Computed values

elemental silicon, B–Co complex (B_{Si}–Coᵢ), charge 0, spin 1, about C3v symmetry, nucleus: Si with 4 Si at 2.35 to 2.37 Å, 4.4 Å from the atom with the most spin, mean of 6 alike by PBEsol on HSE06 geometries -> net spin within the atom's Voronoi cell 0.012 electrons
α-quartz silicon(IV) oxide, Ga–H complex (Ga_{Si}–Hᵢ), charge +1, spin 1/2, about C1 symmetry, nucleus: Si with 4 O at 1.58 to 1.70 Å, 1.7 Å from the atom with the most spin by DFT-HSE06 (remark: HSE06, which gave the structure, may spread the hole too far) -> net spin within the atom's Voronoi cell -0.015 electrons, spin-up minus spin-down s occupation in the atom's PAW sphere -0.004 electrons, PAW-sphere p spin population of the atom -0.010 electrons, d contribution to the site's PAW-sphere spin magnetisation -0.005 electrons
3C-carborundum, vacancy–vacancy complex (V_{C}–V_{C}), 3C polytype, charge +1, spin 1/2, about Cs symmetry, nucleus: C with 4 Si at 1.87 to 1.90 Å, 1.87 Å from the atom with the most spin, mean of 2 alike, the lower in isotropic coupling's size of 2 such by r2SCAN on HSE06 geometries -> net spin within the atom's Voronoi cell 0.020 electrons
β-Si3N4 [P63/m], Ti on Si's site next to a vacancy of N, charge 0, spin 1/2, on the N site with 3 Si at a mean 1.73 Å, about Cs symmetry, nucleus: Si with 3 N at 1.73 to 1.77 Å, 2.66 Å from the atom with the most spin by r2SCAN on HSE06 geometries -> net spin within the atom's Voronoi cell 0.111 electrons
m-hafnium(IV) oxide, C–F complex (C_{O}–F_{O}), charge 0, spin 1/2, on the O site with 4 Hf at a mean 2.20 Å and the O site with 3 Hf at a mean 2.08 Å, about C1 symmetry, nucleus: Hf with 6 O at 2.06 to 2.25 Å and 1 C at 2.24 Å, 2.24 Å from the atom with the most spin by DFT-HSE06 (remark: this charge is never the stable one) -> net spin within the atom's Voronoi cell 0.033 electrons, spin-up minus spin-down s occupation in the atom's PAW sphere 0.001 electrons, PAW-sphere p spin population of the atom 0.004 electrons, d contribution to the site's PAW-sphere spin magnetisation 0.023 electrons